Computed values

(110)-oriented Co1 Fe3 Ni2 surface in Pmmm, no. 47, 4.1 Å thick layer
functional: PET-OMat-S (machine-learned potential)
surface energy: 2.11 J/m2